With HSEsol, we obtain for L12 TiPd3 [Pm-3m] (-1% biaxial strain in the (111) plane) a calculated band gap of 0.00 eV.